DFT results

DFT-r2SCAN run on Te2 W1 in Pmn21, free-standing 2D crystal, 1-layer-thick film (remark: doubtful: it includes the strain energy of another functional's geometry) finished: formation energy = -0.10 eV per atom
DFT-r2SCAN run on Pd5 Se4 in P21/c, (001) surface, film thickness 10.8 Å finished: surface energy γ = 0.56 J m⁻²
DFT-PBEsol run on Ge3 Y5 in P63/mcm, Ca dopant on an Y site (8-fold site), substituted fraction x = 1/20 finished: substitutional energy = 0.42 eV
DFT-r2SCAN run on Ga12 Mg1 in Im-3 finished: lattice parameter a = 7.778 angstrom
r²SCAN+D3(BJ)-ATM run on Hf1 Nb2 S8 Sn1 in P2/m, neutral Nb vacancy defect (site 1 of 2), 24-atom supercell, elemental reference states (remark: doubtful: the cell, or its vacuum, may be too small for this result) finished: defect formation enthalpy ΔH_f = 4.84 eV
DFT-r2SCAN run on Ca1 Cs1 I3 in R-3c, Se dopant on an I site, substituted fraction x = 1/18 finished: theoretical maximum gap around the Fermi energy = 3.161 eV, theoretical energy separation between the highest filled and lowest empty states = 0.568 eV
HSE06+D3(BJ) run on Ga1 Hg1 I1 Te1 in P3m1 finished: mean atomic volume = 31.6 A^3/atom
DFT-PBEsol run on F18 Ge1 Sn2 Sr3 in Immm finished: energy relative to the composition-weighted average of SrSnF6 and SrGeF6 in their Fm-3m forms = 3.306 meV per atom
DFT (LDA) run on Au1 Cu1 F6 in P21/c, (010) surface, film thickness 11.0 Å (remark: doubtful: it includes the strain energy of another functional's geometry) finished: surface energy γ = 0.93 J m⁻²
DFT-HSE06 run on Ag2 S3 Se1 Sn1 Sr1 in P1, Bi dopant on a Sn site, substituted fraction x = 1/4 finished: substitutional energy = 1.88 eV
HSE12s+SOC run on Mn1 Ta2 W1, (100) thin film, slab thickness ca. 9 Å, Miller indices {110} referred to the underlying cubic lattice finished: work function = 4.87 eV
PET-OMat-S (machine-learned potential) run on Ag2 Au2 Mg2 Sc1 Zr1 in P-4m2, Na dopant on a Zr site, substituted fraction x = 1/4 finished: substitutional energy = 0.61 eV
DFT-HSE06 run on Ga1 In5 P2 Sb4 in Pmm2, Sn dopant on an In site (site 4 of 5), substituted fraction x = 1/10 (remark: doubtful) finished: substitutional energy = 1.03 eV
MS2 run on Ge1 Si1 in P3m1, neutral Ge on the Si site, Si-rich environment, 36 atoms per supercell (remark: doubtful: it includes the strain energy of another functional's geometry) finished: defect formation enthalpy ΔH_f = -0.11 eV
SG4 run on BaAg6P2 in P4/mmm, K substituting for Ba, 1 in 4 finished: density of states within about 0.4 eV of the Fermi energy = 0.317 states/eV per atom
HSE12 run on Ag1 Pd1 Y2 in Fm-3m, Au dopant on an Ag site, substituted fraction x = 1/8 finished: density of states within about 0.4 eV of the Fermi energy = 0.526 states/eV per atom
DFT-PBEsol run on Ge in P43212, Ni substituting for Ge (site 1 of 2), 1 in 48 (remark: doubtful) finished: substitutional energy = 1.20 eV
DD-RSH-CAM run on FeWO4Cl in P4/nmm, neutral Cl interstitial, 28-atom cell (remark: not the ground state; doubtful) finished: theoretical maximum gap around the Fermi energy = 2.998 eV
r²SCAN+rVV10 run on Co1 Ir6 Ru5 in Immm, (001) surface, film thickness 17.0 Å finished: work function = 5.30 eV
DFT-r2SCAN run on Al4 Ir1 Ni1 Rh2 in R-3m, (10-10) surface, film thickness 3.6 Å finished: mean nearest-neighbour (NN) spacing = 2.422 angstrom, vertical distance between the film's topmost and bottommost nuclei = 2.517 angstrom, minimum nearest-neighbour distance = 2.330 angstrom
DFT-PBEsol run on C2 Ge1 Si4 in Cm, neutral Si vacancy defect (site 7 of 8), 42-site supercell finished: density of states within about 0.4 eV of the Fermi energy = 0.211 states/eV per atom
DFT-r2SCAN run on Ca3 Sr1 Zn1 in Cm, neutral Ca vacancy defect (site 3 of 6), 30-atom supercell, elemental reference states finished: defect formation enthalpy ΔH_f = 1.06 eV
WC run on Al2 As4 Ga3 P1 in Cm, (010) surface, film thickness 8.0 Å finished: IP = 5.13 eV
DFT-r2SCAN run on S5 Sn1 Te1 W2 in Cm, free-standing 2D crystal, 2-layer slab finished: theoretical minimum direct energy gap = 0.526 eV
GAM run on K2 S3 Te1 in P21/c, Nb dopant on a Te site, substituted fraction x = 1/4 (remark: doubtful) finished: net spin magnetisation per cell = 1.001 μ_B
DFT-PBEsol run on Co1 Ge2 Pd1 Ti2 in Amm2, Ir dopant on a Co site (next to 4 Ge, 2 Pd and 6 Ti), substituted fraction x = 1/6 finished: substitutional energy = -0.33 eV
MS1 run on Ba1 F10 Sr1 Y2 in C2/m (remark: doubtful: it includes the strain energy of another functional's geometry) finished: formation energy = -4.02 eV per atom
PET-MAD-S 1.6+D3(BJ) (machine-learned potential) run on MgCuP in P63mc finished: G_VRH = 44.41 GPa, E_Hill = 115.7 GPa, elastic stiffness coefficient c11 = 172.8 GPa, elastic stiffness coefficient c12 = 110.0 GPa, elastic stiffness coefficient c13 = 43.14 GPa, elastic stiffness coefficient c33 = 155.6 GPa
DFT-r2SCAN run on Al1 As4 In3 in R-3m, Pb dopant on an In site (site 2 of 2), substituted fraction x = 1/12 finished: lattice parameter a = 3.954 angstrom, c = 38.92 angstrom, average distance from the dopant site to its 6 nearest neighbors = 2.910 angstrom, change in average atomic volume = 0.854 %
DFT (LDA) run on Cu2 Zn10 Zr1 in P-1, Mg dopant on a Zn site (10-fold site), substituted fraction x = 1/20 finished: density of states within about 0.4 eV of the Fermi energy = 0.297 states/eV per atom
DFT-PBEsol run on Bi2 I1 In1 Se4 in C2/m, neutral Se on the Bi site, 24-site supercell finished: theoretical energy separation between the highest filled and lowest empty states = 0.000 eV
HISS run on Ga1 In1 N1 Sb1 in Pmn21, (100) surface, film thickness 9.6 Å finished: theoretical minimum direct energy gap = 1.324 eV